When trigonal silver arsenide AgAs (space group P-3m1) is calculated with HSE06, the calculated VBM–CBM gap is 0.00 eV.